Computed values

| Compound | System | Functional | Average aluminum–nitrogen bond length [Å] | Average aluminum–carbon bond length [Å] | min. intermol. H-H dist. [Å] | min. intermol. C-H dist. [Å] | min. intermol. Si-H dist. [Å] |
|---|---|---|---|---|---|---|---|
| solid Al(C12H28NSi2)2(Me) (C12H28NSi2 has SMILES CC(C)(C)C(=C[Si](C)(C)C)[N-][Si](C)(C)C) | 4 formula units per primitive cell of the P21/c molecular crystal | rev-vdW-DF2 | 1.928 | 2.139 | 2.08 | 2.83 | 3.41 |